Computed values

Co3RuSi4 [R3], +4.5% shear, axes [0001] and [1-100]; PBEsol; net magnetization: 0.1 Bohr magnetons per atom